Fe2MnO6 (P312, No. 149) by r2SCAN+U => density 5.09 g cm⁻³
Au4HgPbS4 (C2, No. 5) by optB86b-vdW => density 9.41 g cm⁻³, decomposition energy (negative if stable) 50 meV atom⁻¹
Nb5Sr2O9 (P4/mmm, No. 123) by PBE => density 6.17 g cm⁻³, decomposition energy (negative if stable) 25 meV atom⁻¹, cohesive energy E_c 6.68 eV/atom, DOS at E_F 0.17 per eV per atom
AlPtIr4Sc2B2 (P4/mbm, No. 127) by r2SCAN => density 13.62 g cm⁻³, cohesive energy E_c 6.78 eV/atom, DOS at E_F 0.197 per eV per atom
IrW3 (Pm-3n, No. 223) by r2SCAN => density 19.88 g cm⁻³, decomposition energy (negative if stable) 139 meV atom⁻¹, cohesive energy E_c 7.77 eV/atom, DOS at E_F 0.84 per eV per atom
VZnAgO4 (Cc, No. 9) by r2SCAN => density 4.81 g cm⁻³, decomposition energy (negative if stable) 44 meV atom⁻¹, cohesive energy E_c 4.68 eV/atom
BiEu2O2 (I4/mmm, No. 139) by r2SCAN => density 7.99 g cm⁻³, decomposition energy (negative if stable) 54 meV atom⁻¹, cohesive energy E_c 4.88 eV/atom, DOS at E_F 1.11 per eV per atom
CuK3Te2 (R32, No. 155) by r2SCAN => density 2.97 g cm⁻³, decomposition energy (negative if stable) 119 meV atom⁻¹, cohesive energy E_c 2.68 eV/atom
Mg2Mn5O12 (P2/m) by r2SCAN+U => density 4.10 g cm⁻³, decomposition energy (negative if stable) 63 meV atom⁻¹
Yb2Ni2O7 (Fd-3m) by r2SCAN+U => density 8.35 g cm⁻³, decomposition energy (negative if stable) 24 meV atom⁻¹
Fe2Mn2NiSe5 (C2, No. 5) by r2SCAN => density 4.93 g cm⁻³, decomposition energy (negative if stable) 75 meV atom⁻¹, cohesive energy E_c 3.84 eV/atom, DOS at E_F 0.14 per eV per atom
Ag3Mg2Y (P-3m1, No. 164) by r2SCAN => density 6.31 g cm⁻³, decomposition energy (negative if stable) 30 meV atom⁻¹, cohesive energy E_c 2.93 eV/atom, DOS at E_F 0.38 per eV per atom